First-principles data

Within GGA-PBE, Sn<sub>3</sub>Si (space group R3m) is found to have a formation energy per atom of 0.12 eV per atom.
MgZn<sub>5</sub>S<sub>5</sub>Te (space group P3m1) was studied in MACE-MPA-0 (machine-learned potential), where its atomic volume equals 22.1 Å³/atom.
Measurements on AlCu (body-centered orthorhombic) find a band gap of 0 eV (metallic, no gap). AlCu (space group P4/nmm) was studied in WC, where its theoretical band gap E<sub>g</sub> equals 0.00 eV.
When unstrained Fe0.25Ni0.75 (Pm-3m) is measured, the saturation moment per atom is 1.22 μB (single crystal, 300 K, atomically ordered, volume magnetization). Within GGA-PBEsol, Ni<sub>3</sub>Fe (space group R-3m) (uniaxially strained by -1% along [11-20]) is found to have a magnetization M of 1.06 Bohr magnetons per atom.